{"compound": "α-cristobalite SiO₂(101) slab with 4.9 single Si–OH groups per square nanometer of surface", "system": "reaction Sn-O-H* + Zr(NMe2)4 → Sn-O-Zr(NMe2)3* + HNMe2 (next cycle's ligand exchange; following O-H* + SnCl4 → O-SnCl3* + HCl and then O-SnCl3* + H2O → O-SnCl2(OH)* + HCl and then O-SnCl2(OH)* + H2O → O-SnCl(OH)2* + HCl and then O-SnCl(OH)2* + H2O → O-Sn(OH)3* + HCl; the grafted Sn is bonded to one O and one OH of the surface), lateral cell size 1.63 nm²", "method": "RPBE//r2SCAN+rVV10", "remark": "r2SCAN+rVV10 missed its lab check on barriers; no saddle was found; the barrier from the intact adsorbed state is unknown; the starting surface has a lower form", "largest energy rise from any state to any later state along the reaction coordinate, including product desorption [eV]": 0.59}
{"compound": "a-Ga-Zn-O (cation ratio Ga:Zn = 1:5)", "system": "O atom (bonded to 4 Zn; 3.57 Å from the defect) at interstitial H (charge -1; as a hydroxyl; nearest metals Zn at 2.4 Å, Ga at 2.4 Å, Zn at 2.5 Å, Zn at 2.7 Å and Zn at 2.7 Å)", "method": "HSE06 on r2SCAN geometries", "remark": "such values missed their lab check; a learned potential made the glass; metals trap two of the electrons, and in HSE06 such forms are almost never as stable as charge +1; includes a lasting rearrangement of the glass; the sign means little, as η is near 1", "¹⁷O C_Q [MHz]": -1.28}
{"compound": "uncovered (0001) surface of the hexagonal phase of La₂O₃", "system": "ordered monolayer of the amine C8H19N (R-NH2 → RNH2*, R = octyl), Γ = 3.74 molecules nm⁻², 2/cell", "method": "rev-vdW-DF2", "remark": "this kind of calculation missed its lab check", "molecular layer thickness, taken as the vertical distance from the uncoated surface's top atom to the layer's top atom, H not counted [angstrom]": 8.2}
{"compound": "cyclo[CH₂CHCHCH₂CHCHCHCH] adsorbed on an Al/Cu-terminated θ-CuAl₂(101) slab", "method": "r2SCAN+rVV10//rev-vdW-DF2", "remark": "the same calculation in rev-vdW-DF2 missed its lab check; the surface itself rearranges", "energy of adsorption (negative = exothermic) [eV]": -1.30, "formation energy w.r.t. CH₄(g) + H₂(g) [eV]": 9.33}